Computed values

We ran r²SCAN on monoclinic Hf$_{2}$CoCu [P2$_{1}$/m, no. 11] and found that its shortest Hf–Co distance is 2.61 Å and its shortest Co–Cu distance is 2.62 Å.
When monoclinic Fe$_{3}$V(PO$_{4}$)$_{4}$ [Pm, no. 6] is calculated with r²SCAN+U, the shortest P–O distance is 1.51 Å, the shortest Fe–O distance is 1.92 Å and the shortest V–O distance is 1.92 Å.
We ran r²SCAN+rVV10 on monoclinic C$_{4}$H$_{14}$Cl$_{2}$N$_{2}$O$_{6}$Zn [C2/c, no. 15] and found that its shortest H–O distance is 0.98 Å, its shortest N–H distance is 1.03 Å, its shortest H–C distance is 1.09 Å, its shortest C–O distance is 1.25 Å, its shortest Zn–O distance is 1.97 Å and its shortest Zn–Cl distance is 2.23 Å.
We ran r²SCAN+rVV10 on Ba2CdPuS5 [Cmc21] and found that its shortest Cd–S distance is 2.44 Å, its shortest Pu–S distance is 2.62 Å and its shortest Ba–S distance is 3.08 Å.
When Ti2RuRh [P4/mmm] is calculated with r²SCAN, the shortest Ti–Ru distance is 2.65 Å and the shortest Ti–Rh distance is 2.67 Å.
When monoclinic Sc$_{6}$Se$_{5}$ [C2/m, no. 12] is calculated with r²SCAN, the shortest Sc–Se distance is 2.68 Å.
We ran r²SCAN+U on trigonal RaCaFe$_{4}$O$_{8}$ [P-31m, no. 162] and found that its shortest Fe–O distance is 1.86 Å, its shortest Ca–O distance is 2.37 Å and its shortest Ra–O distance is 2.98 Å.
We ran r²SCAN on trigonal YMgCo$_{2}$Ge$_{2}$ [P-3m1, no. 164] and found that its shortest Co–Ge distance is 2.42 Å, its shortest Mg–Co distance is 2.58 Å and its shortest Y–Ge distance is 3.02 Å.
When orthorhombic Cr$_{3}$RhB$_{3}$ [Cmcm, no. 63] is calculated with r²SCAN, the distance between nearest boron atoms is 1.75 Å, the shortest Rh–B distance is 2.13 Å and the shortest Cr–B distance is 2.19 Å.
We ran r²SCAN on tetragonal Sr$_{2}$AgO$_{2}$F$_{2}$ [I4/mmm, no. 139] and found that its shortest Ag–O distance is 2.09 Å and its shortest Sr–F distance is 2.52 Å.
We ran r²SCAN on rhombohedral TiH$_{2}$S [R3m, no. 160] and found that its shortest Ti–H distance is 1.89 Å, its distance between nearest hydrogen atoms is 1.90 Å and its shortest H–S distance is 2.36 Å.
When monoclinic Y$_{2}$Mg$_{3}$Ni$_{2}$ [C2/m, no. 12] is calculated with r²SCAN, the distance between nearest nickel atoms is 2.46 Å, the shortest Mg–Ni distance is 2.65 Å and the shortest Y–Ni distance is 2.85 Å.
We ran r²SCAN on monoclinic Ra$_{4}$AcIr$_{3}$O$_{12}$ [C2/m, no. 12] and found that its shortest Ir–O distance is 1.92 Å, its shortest Ac–O distance is 2.41 Å and its shortest Ra–O distance is 2.88 Å.
We ran r²SCAN+U on monoclinic Cu$_{3}$MnO$_{6}$ [P2$_{1}$/c, no. 14] and found that its shortest Cu–O distance is 1.82 Å and its shortest Mn–O distance is 1.87 Å.
We ran r²SCAN on tetragonal Ta$_{2}$IrB$_{2}$ [P4/mbm, no. 127] and found that its distance between nearest boron atoms is 1.88 Å, its shortest Ir–B distance is 2.30 Å and its shortest Ta–B distance is 2.48 Å.
When monoclinic Sr$_{2}$In$_{2}$Sn$_{3}$ [C2/m, no. 12] is calculated with r²SCAN, the distance between nearest tin atoms is 2.94 Å, the shortest In–Sn distance is 2.99 Å and the shortest Sr–In distance is 3.45 Å.
When tetragonal Ba$_{2}$CuPuO$_{6}$ [I4/m, no. 87] is calculated with r²SCAN, the shortest Pu–O distance is 1.95 Å, the shortest Cu–O distance is 1.97 Å and the shortest Ba–O distance is 2.88 Å.
We ran r²SCAN on monoclinic Y$_{6}$C$_{2}$PSe$_{3}$ [C2/m, no. 12] and found that its shortest Y–C distance is 2.52 Å, its shortest Y–P distance is 2.74 Å and its shortest Y–Se distance is 2.84 Å.
We ran r²SCAN on triclinic Ni$_{4}$PdCu$_{7}$ [P-1, no. 2] and found that its distance between nearest copper atoms is 2.45 Å, its shortest Ni–Cu distance is 2.46 Å and its shortest Pd–Cu distance is 2.54 Å.
When CeFeSi [P4/nmm] is calculated with r²SCAN, the shortest Fe–Si distance is 2.36 Å and the shortest Ce–Fe distance is 2.95 Å.
We ran r²SCAN on trigonal EuMgCdAs$_{2}$ [P3m1, no. 156] and found that its shortest Mg–As distance is 2.69 Å, its shortest Cd–As distance is 2.70 Å and its shortest Eu–As distance is 3.12 Å.
We ran r²SCAN on monoclinic Mg$_{2}$In$_{6}$Sn [C2/m, no. 12] and found that its shortest Mg–Sn distance is 3.01 Å, its shortest In–Sn distance is 3.10 Å and its shortest Mg–In distance is 3.11 Å.
We ran r²SCAN+rVV10 on rhombohedral Au$_{2}$SnTe$_{2}$ [R-3m, no. 166] and found that its shortest Au–Te distance is 2.72 Å and its shortest Au–Sn distance is 3.09 Å.
We ran r²SCAN+rVV10 on monoclinic Ba$_{6}$SbP$_{2}$I$_{3}$ [C2/m, no. 12] and found that its shortest Ba–P distance is 3.21 Å, its shortest Ba–Sb distance is 3.38 Å and its shortest Ba–I distance is 3.60 Å.